Computed values

According to DFT (r2SCAN), Ge3Ir4La2Sc in P-4m2, no. 115 has a mean Bader basin volume V_Bader of La of 20.5 Å³, a mean Bader basin volume V_Bader of Sc of 10.7 Å³, a mean Bader basin volume V_Bader of Ir of 23.3 Å³ and a mean Bader basin volume V_Bader of Ge of 15.9 Å³.

At the DFT (r2SCAN) level, RuIrP in F-43m shows a first-neighbor distance r(Ir–P) of 2.39 angstrom and a first-neighbor distance r(Ru–P) of 2.39 angstrom.